Computed values

gaseous Ta(iPr)Cl4 by PBE0-D3(BJ) → Ta-C internuclear separation (center-ligand) 2.143 angstrom, shortest center-to-ligand Ta-Cl distance 2.268 angstrom, maximum Ta-Cl distance between the central atom and its ligands 2.321 angstrom, IAO charge on the central Ta 1.34 e, q_Bader(Ta), central atom 2.50 e
monoclinic HfO2 [P21/c], Al dopant on a Hf site adjacent to a F dopant on an O site, charge +1, spin 1/2, on the O site with 3 Hf at a mean 2.08 Å, about C1 symmetry, nucleus: Al with 5 O at 1.84 to 2.00 Å, part of the defect, 2.91 Å from the atom with the most spin by DD-PBE0 on HSE06 geometries (remark: a lower, rearranged state exists) → ²⁷Al nuclear quadrupole coupling constant (NQCC) 10.0 MHz, ∫(ρ↑ − ρ↓) dV over the atom's Voronoi cell -0.004 electrons
Si(100)-(2×1), with one F on each dimer atom, etch step (*Si)2(*SiF)SiF + F2(g) → (*Si)(*SiF)SiF2 + *SiF (F2 breaking the Si-Si back bond; doped with As; As in place of a subsurface Si, two bonds from the site), 1.18 nm² cell by HSE06-D3(BJ)//r2SCAN+rVV10 (remark: a state is metallic, and so sensitive to the k-mesh; its electronic state is in doubt; its k-points omit Γ, so the gap may be too wide) → calculated thin-slab energy gap before the reaction step, taking surface states into account 0.00 eV
amorphous InGaZnO4 (cooled at 270 K/ps), Zn atom (bonded to 4 O; 3.36 Å from the defect) at interstitial H (charge -1; as a hydroxyl; nearest metals Zn at 2.5 Å, In at 2.7 Å, Ga at 2.9 Å, In at 3.0 Å and In at 3.0 Å) by LAK on r2SCAN geometries (remark: such values missed their lab check; a learned potential made the glass; it may ionize in a larger cell; metals trap two of the electrons, and in HSE06 such forms are almost never as stable as charge +1) → ⁶⁷Zn NMR quadrupolar coupling parameter C_Q 18.1 MHz
gamma′-AlPt3 by DFT-r2SCAN (remark: the lattice has imaginary phonons at 295 K in one or more functionals) → unit-cell edge length a 3.890 angstrom; vs observed: a = 3.876 Å (Cu3Au type)
(101) surface of α-cristobalite SiO2 with a single-silanol density of 4.9 nm⁻², C atom (in CH3Al; bonded to 3 H and Al) of the adsorbed product of the step O-AlMe2* + H → O-AlMe* + CH4 (earlier: AlMe3 monomer binds at O-H and loses Me as CH4), coverage = 0.61/nm2 by HSE06 ΔSCF on r2SCAN+rVV10 geometries (remark: its lab check passed, but had no case like this; the product may have lower forms) → C 1s core-electron binding energy (CEBE) from the adsorbate-free substrate's vacuum level on a scale anchored to one measured line 289.13 eV
gaseous TiCl2(NMe2)2, name: dichlorobis(dimethylamido)titanium by r2SCAN-D4//ωB97X-D3(BJ) (remark: not checked against measurements) → first vertical ionization energy 8.31 eV, IE_ad 7.56 eV, vertical electron affinity 0.46 eV, adiabatic electron affinity 1.13 eV, vertical detachment energy of the anion 1.46 eV
oxidation of the Si-Si bond in the silicon cluster model Si(SiH3)F2-SiH3 by aqueous H2O2/NH3, extra explicit H2O: 3, etchant: 1 M and preassociated, oxidation: multistep by r2SCAN-D4/SMD//B3LYP-D4 (remark: this method missed its lab check; the change with temperature is unreliable) → log10 of the Eyring rate constant per bond (s⁻¹) at 80 °C and 1 M preassociated etchant 8.5
water-solvated [Cu(C3H2O4)(H2O)3] complex, square pyramidal, doublet, ligand bound by 2 carboxyl O; ligand, in any protonation state: malonate by ωB97M-V/SMD//B3LYP-D4 with no outer waters → highest occupied molecular orbital (HOMO) energy -9.887 eV, E_LUMO (possibly a diffuse state) -0.544 eV, solvation energy from a continuum solvent model -243.0 kJ/mol, magnitude of the dipole moment 20.93 D
polar orthorhombic (Pca21) Hf0.5Zr0.5O2 with Yb on 6.25% of the cation sites and compensating vacancies on 1.56% of the O sites, stress-free, one quasi-random Hf15Zr15Yb2O63 cell by DFT-HSE06 (remark: not checked against measurements; 4f levels left out) → calculated band gap (counting any defect levels) 4.98 eV
reaction Co(CH3NC(CH3)NCH2)(Me-amd)* → Co(Me-amd)* + CH3NC(CH3)NCH2* on Al/Co-terminated CoAl(110), Me-amd: N,N'-dimethylacetamidinate by optB88-vdW//rev-vdW-DF2 (remark: this method puts whole depositions too far uphill) → ΔEr (each adsorbed species calculated separately) -0.27 eV
Si2ON2 [Cmc21], As dopant on a Si site by r2SCAN with HSE06 band edges (remark: such peaks were too low in GaN; this method missed its lab check on levels) → emission peak energy for radiative hole capture in charge state -1 2.28 eV
elementary step MoO2Cl2* + H* ⟶ MoO2Cl* + HCl* on H-precovered Mo(110) at 10.7 H per nm², supercell area of 1.12 nm² by harmonic transition-state theory on r2SCAN+rVV10//rev-vdW-DF2 (remark: the same calculation in rev-vdW-DF2 missed its lab check on clean surfaces' barriers; the layer rearranges into a higher form than its reference, and a lower one may exist; it may split as it lands; only an estimate, as no saddle converged; may be too fast, as any rise to the separated fragments isn't counted) → 200 °C forward rate constant per site at unit coverages, log10(k/s⁻¹) -10.0, 300 °C forward rate constant per site at unit coverages, log10(k/s⁻¹) -5.4, 400 °C forward rate constant per site at unit coverages, log10(k/s⁻¹) -2.2
tetragonal BaTiO3 [P4mm], La on Ti's site, with the pure elements as reservoirs by r2SCAN with HSE06 band edges (remark: the perfect host is probably unstable at 0 K; not checked against measurements) → formation energy with the Fermi level at midgap 2.84 eV, most stable charge state with the Fermi level at midgap -1 e
perovskite-phase BaTiO3 with Sn occupying 1 of the Ti sites in 8 formula units, relaxed to zero stress, R3m symmetry, referred to the pseudocubic cell with a ≤ b ≤ c by r2SCAN+rVV10 (remark: not checked against measurements) → lattice parameter along the a axis 4.021 angstrom, b-axis lattice constant 4.021 angstrom, unit-cell dimension c 4.021 angstrom, formula-unit volume 65.00 Å³, avg. ∠M–X–M (X = anion linking MX₆ octahedra) 173.3 °, maximum angular distortion of the unit cell from 90° 0.1 °
titanium silicide (TiSi) [Pnma], (201) facet, outer planes as cut: Si/TiSi/Ti/Ti at depths of 0.0/0.6/1.2/1.3 Å, axes: 6.5 × 3.6 × 5.0 Å by optB88-vdW//rev-vdW-DF2 (remark: not checked against measurements) → surface energy γ 2.42 J m⁻²
Ir [Fm-3m], free-standing 3 nm thick (110) film, 22 atomic layers, 300 K, current along [1-10], by projection on atomic spheres by DFT-r2SCAN → G_surf/G_total (ballistic, surface states having over 75% of their weight within 5 Å of the surface) 6 %
alpha-Ga2O3, Cu dopant on a Ga site by DD-RSH-CAM → d_min(Cu–O), q = +2 1.91 angstrom, off-center displacement of Cu (charge state +2) 0.26 angstrom, d_min(Cu–O), q = +1 1.93 angstrom, off-center displacement of Cu (charge state +1) 0.18 angstrom, d_min(Cu–O), q = 0 1.95 angstrom, off-center displacement of Cu (charge state 0) 0.08 angstrom
thermal ALD of IrAl on Al/Ir-terminated IrAl(110) from IrCp(CO)2, then AlI3, then H2, doses: 10 Pa for 2 s then 100 Pa for 10 s then 100 Pa for 10 s, with 5 s purges by a mean-field microkinetic model on rev-vdW-DF2 (worse than guessing on published processes) (remark: this model missed its lab check; the model has no sink for the precursor's carbon, so any that stays limits growth; the precursor may go on decomposing, so the real window may end far lower; the film may be impure; by-products leave only because the model's crowding weakens their binding) → T_min of the ALD window (scan range 50–400 °C) 150 °C
InGaZnO4 (R3m) with H on 6.25% of the O sites (3.1×10²¹ cm⁻³), crystal with Ga and Zn in separate layers, periodic array of neutral dopants, site beside 1 Ga and 3 Zn, at the undoped r2SCAN lattice, no spin-orbit coupling by TASK on r2SCAN geometries (remark: not checked against measurements) → valence band edge shift due to doping (lowest split component) -0.322 eV, spectral weight carried by the lowest component of the split valence band maximum 58 %, doping-induced shift of the second-lowest sublevel of the split valence band edge 6.366 eV, spectral weight of the second-lowest sublevel of the split valence band edge 8 %
amorphous Si3N4 with surface densities of 4.3 NH2 and 4.3 NH per nm², reaction N-[C3H7Cl2Si]* + Hf(NMe2)4 → N-Hf(NMe2)3* + [C3H7Cl2Si]NMe2 (Hf(NMe2)4 = tetrakis(dimethylamido)hafnium) at a full inhibitor layer of trichloro(propyl)silane (bound by Si(nPr)Cl3 + H* → SiC3H7Cl2* + HCl; 2.6 per nm²), 1.16 nm² periodic slab, gas held at 10 Pa by transition-state theory on r2SCAN+rVV10 (remark: not checked against measurements; from a constrained structure, not a true saddle; its edge-sharing tetrahedra may be unusually reactive; one patch of a glass that a learned potential made; the final products' energy is unknown; the slab has a lower form; with estimated vibrations) → common logarithm of the net per-site reaction rate in s⁻¹ at 150 °C, competition from other reactions ignored -65.1, common logarithm of the net per-site reaction rate in s⁻¹ at 250 °C, competition from other reactions ignored -54.0, common logarithm of the net per-site reaction rate in s⁻¹ at 350 °C, competition from other reactions ignored -46.4
gaseous ZrClBr3, name: tribromochlorozirconium by ωB97M-V//ωB97X-D3(BJ) → proportion of Br 4p character in the vertically ionised molecular orbital 100 %, hole-orbital RMS radius (vertical ionisation) 2.6 angstrom
manganese on the Al sublattice at the Σ3 (112)[1-10] symmetric tilt grain boundary in NiAl with the CsCl structure, with 1.24 solute atoms per square nanometre by DFT-r2SCAN (remark: not checked against measurements) → segregation energy at the most favourable site relative to the corresponding bulk NiAl site, negative if bound -0.15 eV
H interstitial in 1:3:2 (In:Ga:Zn) amorphous In-Ga-Zn oxide, mean of the samples by r2SCAN + transition-state theory (remark: a learned potential made the glass; the activation energy is too high, to judge by measurements) → log10 of the defect diffusion coefficient in cm²/s for charge state +1 at 100 °C -18.7, log10 of the defect diffusion coefficient in cm²/s for charge state +1 at 200 °C -15.0, log10 of the defect diffusion coefficient in cm²/s for charge state +1 at 300 °C -12.6, log10 of the defect diffusion coefficient in cm²/s for charge state +1 at 400 °C -10.9